DFT results

Bi3Rh4Sr2Sb (space group P-4m2) by r2SCAN -> magnitude of the Sb quadrupole coupling constant 204 MHz, highest ν_NQR(Sb) 61.3 MHz